Computed values

formula	symmetry	system	theory	remark	result
orthorhombic Zn₃STe₂	C222	aluminum on the zinc site (AlZn) (next to 4 Te), 1 in 12	r2SCAN	doubtful	net spin magnetization integrated over the cell 0.176 μB; largest on-site spin moment 0.031 μB
2H delafossite CuAlO₂	-	lead on the copper site (PbCu), 1 in 8	PBEsol	-	substitution energy 1.36 eV
monoclinic RuPd₃Si₂Ge₂	Pm	-	PET-MAD-S 1.6 (machine-learned potential)	-	modulus of rigidity (Hill average) 59.56 GPa; E_VRH 157.0 GPa; highest Gamma-point phonon wavenumber of the calculated cell 365.2 cm⁻¹; RuPd₃Ge₄–RuPd₃Si₄ mixing energy (Pm endmembers as reference) 29.12 meV/atom; Poisson's ratio from the Hill-averaged bulk and shear moduli 0.318; longitudinal acoustic velocity (polycrystalline average) 5.103 km s⁻¹
orthorhombic In₅Al₂PAs₆	Imm2	hafnium on the indium site (HfIn) (site 2 of 5), 1 in 10	r2SCAN	doubtful	net spin magnetization integrated over the cell 0.167 μB; largest on-site spin moment 0.068 μB